| Compound | Symmetry | System | Method | Remark | Result |
|---|---|---|---|---|---|
| 4H-SiC | P63mc | B on Si's site next to S on C's site, 4H polytype, charge 0, spin 1/2, on the hexagonal site of C and the hexagonal site of Si, about Cs symmetry, nucleus: B with 3 C at 1.69 Å and 1 S at 2.09 Å, part of the defect, 3.61 Å from the atom with the most spin | HSE06 | the cell is far too small for this state; sensitive to the k-mesh | ¹¹B nuclear quadrupole coupling eQV_zz/h 2.90 MHz; η 0.02; net unpaired spin inside the atomic Voronoi polyhedron 0.001 electrons |
| boron nitride | F-43m, No. 216 | substitutional magnesium impurity at the boron site (MgB), charge 0, spin 1/2, about C3v symmetry, nucleus: B with 4 N at 1.50 to 1.59 Å, 3.23 Å from the atom with the most spin, mean of 6 alike | PBEsol on HSE06 geometries | the sign means little, as η is near 1 | ¹¹B nuclear quadrupole coupling eQV_zz/h -0.56 MHz |